First-principles data

| formula | system | functional | remark | energy barrier for hopping into an adjacent Ti vacancy [eV] |
|---|---|---|---|---|
| La on Ti's site in amorphous TiSi | mean over sites | RPBE on r2SCAN geometries | not checked against measurements; a learned potential made the glass; only 2 sites gave a value; sites were chosen for an easy hop of the host's atom | 0.52 |